the Bethe-Salpeter equation (on r2SCAN's bands, from HSE06's gap) gives KNaTeO3 [P-3] (gap: HSE06) an energy of the lowest optically active exciton (with E_g from HSE06) of 3.37 eV.
the Bethe-Salpeter equation (on r2SCAN's bands, from HSE06's gap) gives monoclinic SnXe7I8F56 [C2/m] (gap: HSE06) an energy of the lowest optically active exciton (with E_g from HSE06) of 3.41 eV.
the Bethe-Salpeter equation (on r2SCAN's bands, from HSE06's gap) predicts that orthorhombic lanthanum scandate (gap: HSE06) has an energy of the lowest optically active exciton (with E_g from HSE06) of 5.34 eV.
the Bethe-Salpeter equation (on r2SCAN's bands, from HSE06's gap) gives monoclinic Lu2Zr2O7 [C2/m] (gap: HSE06) an energy of the lowest optically active exciton (with E_g from HSE06) of 5.22 eV.
the Bethe-Salpeter equation (on r2SCAN's bands, from HSE06's gap) predicts that tetragonal Rb2(N3)Br [P4/mbm] (gap: HSE06) has an energy of the lowest optically active exciton (with E_g from HSE06) of 4.70 eV.